Calculated properties

DFT (r2SCAN) predicts that InBiO₄ (#13) has a lowest zone-center optical phonon frequency (negative if imaginary) of 105.5 cm⁻¹, an average lattice thermal conductivity at 300 K of 11.94 W/m·K and a lattice thermal conductivity (κ_xx + κ_yy + κ_zz)/3 at 300 K with one isotope per element of 11.95 W/m·K.

hybrid DFT (HSE06) predicts that Cd₂HgZnTe₄ (#156) (under +4.5% shear between [0001] and [11-20]) has a lowest zone-center optical phonon frequency (negative if imaginary) of 22.13 cm⁻¹.

DFT (PBEsol) gives SrCdSi (#119) a lowest zone-center optical phonon frequency (negative if imaginary) of 76.42 cm⁻¹, a phonon resistivity ρ_ph perpendicular to c at T = 300 K of 53.37 uOhm cm, a phonon resistivity ρ_ph parallel to c at T = 300 K of 94.27 uOhm cm, an e-ph coupling constant of 0.513 and an electron MFP at 300 K of 3.899 nm.

PET-OMat-S (machine-learned potential) predicts that BaCu₂P₄ (#139) has a lowest zone-center optical phonon frequency (negative if imaginary) of 63.41 cm⁻¹.

PET-OMAD-S (machine-learned potential) predicts that NbWRu₆Si₄ (#139) (uniaxial strain ε = +1% along [001]) has a lowest zone-center optical phonon frequency (negative if imaginary) of -93.11 cm⁻¹.

WC gives Cs₃Br₂I (#164) a lowest zone-center optical phonon frequency (negative if imaginary) of 34.62 cm⁻¹.

MACE-MPA-0 (machine-learned potential) predicts that rutile vanadium dioxide (under 4.5 GPa pressure) has a lowest zone-center optical phonon frequency (negative if imaginary) of 109.9 cm⁻¹.

DFT (r2SCAN) gives GaAl₃N₂Bi₂ (#35) (at the lattice parameters of GaAl₃N₂Sb₂) a lowest zone-center optical phonon frequency (negative if imaginary) of -111.9 cm⁻¹.

hybrid DFT (HSE06) predicts that wolframite-type NiMoO4 (P2/c) (+2% biaxial strain in the (010) plane) (remark: not the ground state) has a lowest zone-center optical phonon frequency (negative if imaginary) of 87.40 cm⁻¹.

hybrid DFT (HSE06) gives BaCuIn₅ (#123) a lowest zone-center optical phonon frequency (negative if imaginary) of 11.83 cm⁻¹.

hybrid DFT (HSE06) gives Mo2Cr3Fe (R-3m) (+1.5% uniaxial strain along [11-20]) a lowest zone-center optical phonon frequency (negative if imaginary) of 93.22 cm⁻¹.

DFT (PBEsol) gives Sr₂SnO₄ (strontium orthostannate) (#64) ((100) in-plane biaxial strain of -2%) a lowest zone-center optical phonon frequency (negative if imaginary) of -48.74 cm⁻¹.

DFT (PBEsol) gives In₄BP₅ (#160) (at the lattice parameters of Ga₄BP₅) a lowest zone-center optical phonon frequency (negative if imaginary) of -45.94 cm⁻¹.

MACE-MPA-0 (machine-learned potential) gives NiSiP (#216) a lowest zone-center optical phonon frequency (negative if imaginary) of 177.4 cm⁻¹.

DFT (PBEsol) gives BaSrPt₂Ge₆ (#38) a lowest zone-center optical phonon frequency (negative if imaginary) of 81.58 cm⁻¹.

HSEsol gives CrB-type YGe ((001) in-plane biaxial strain of +1.6%) a lowest zone-center optical phonon frequency (negative if imaginary) of 108.8 cm⁻¹.